Computed values

With PBE, we obtain for SnTi2Ba3O9 (No. 65) (remark: doubtful) an electron band mass of 1.53 m0.

With PBE, we obtain for La2AsF2Cl (No. 99) an electron band mass of 0.25 m0.